First-principles data

r2SCAN + SOC predicts that electrons in SrMg2BiSb in P3m1 (remark: The undoped crystal's own electrons and holes change the coefficient by 10 μV/K or more up to 10¹⁸ per cm³ at 900 K, and the second set's often at heavier doping and lower temperature too. Those values hang on the gap, and on giving electrons and holes the same relaxation time. r2SCAN usually makes a gap too narrow. HSE06 gives these bands a gap of 0.86 eV) has a Seebeck coefficient at 900 K and a carrier concentration of 1e+18 cm⁻³ of -437 μV K⁻¹, a Seebeck coefficient at 900 K and a carrier concentration of 1e+19 cm⁻³ of -458 μV K⁻¹, a Seebeck coefficient at 900 K and a carrier concentration of 1e+20 cm⁻³ of -268 μV K⁻¹ and a Seebeck coefficient at 900 K and a carrier concentration of 1e+21 cm⁻³ of -97 μV K⁻¹. r2SCAN + SOC gives conduction-band electrons in Ca2Ag3AsO6 in C2/m, monoclinic a Seebeck coefficient at 900 K and a carrier concentration of 1e+18 cm⁻³ of -558 μV K⁻¹, a Seebeck coefficient at 900 K and a carrier concentration of 1e+19 cm⁻³ of -362 μV K⁻¹ and a Seebeck coefficient at 900 K and a carrier concentration of 1e+20 cm⁻³ of -177 μV K⁻¹. r2SCAN + SOC predicts that hole-type charge carriers in CBTSe in Ama2, orthorhombic (remark: The undoped crystal's own electrons and holes change the coefficient by 10 μV/K or more up to 10¹⁹ per cm³ at 900 K, and the second set's often at heavier doping and lower temperature too. Those values, of which some even have their sign reversed, hang on the gap, and on giving electrons and holes the same relaxation time. r2SCAN usually makes a gap too narrow. HSE06 gives these bands a gap of 1.50 eV) has a Seebeck coefficient at 900 K and a carrier concentration of 1e+18 cm⁻³ of -114 μV K⁻¹, a Seebeck coefficient at 900 K and a carrier concentration of 1e+19 cm⁻³ of 505 μV K⁻¹, a Seebeck coefficient at 900 K and a carrier concentration of 1e+20 cm⁻³ of 370 μV K⁻¹ and a Seebeck coefficient at 900 K and a carrier concentration of 1e+21 cm⁻³ of 178 μV K⁻¹. r2SCAN + SOC gives hole-type charge carriers in silicon carbide in P63mc, hexagonal a Seebeck coefficient at 900 K and a carrier concentration of 1e+18 cm⁻³ of 741 μV K⁻¹.